GGA-PBE predicts that BiNaF₂Br₂ (P4mm, #99) (ε_biax = -1% in the (001) plane) (remark: without LO-TO splitting) has a highest phonon wavenumber at q = 0 (without LO–TO splitting) of 288 cm-1.